Computed values

crystal	functional	result
Zr3Si5 on silicon doped at 2.5 × 10²⁰ cm⁻³ with aluminum occupying 1/3 of the sites in plane 1	VASP (PBE)	electron injection barrier 0.0814 eV; depth of the Fermi level EF inside the slab's energy bands 0.00 eV; log₁₀ ρc (p-type) -8.40 Ω cm²
Y3Si5 on silicon doped at 3 × 10²⁰ cm⁻³ with tin occupying 1/3 of the sites in plane 1	PBEsol interface lineup with HSE06 bulk band edges including spin-orbit coupling	electron injection barrier 0.368 eV
type-B CoSi2/Si interface with 1/3 ML B in plane 1 and a doping concentration of 2 × 10²⁰ cm⁻³	our DFT code (PBE)	electron injection barrier 0.576 eV; interface separation work (W_sep) 2.65 J/m²; depth of the Fermi level EF inside the slab's energy bands 0.0018 eV; log₁₀ ρc (p-type) -9.02 Ω cm²
Al on 3-plane AlP on Si(110)	our DFT code (PBE)	electron injection barrier 1.05 eV; midgap state density (log10) 13.17 per eV and cm²; interface separation work (W_sep) 1.80 J/m²
NiSi2 on Si, type A, Pt first, 1/3 Sb in plane 0, doped to 2 × 10²⁰ cm⁻³	VASP (PBE)	electron injection barrier 0.176 eV; depth of the Fermi level EF inside the slab's energy bands 0.00 eV; log₁₀ ρc (p-type) -8.41 Ω cm²
Au on H on 2-plane Si on GaP(110)	our DFT code (r2SCAN)	electron injection barrier 1.39 eV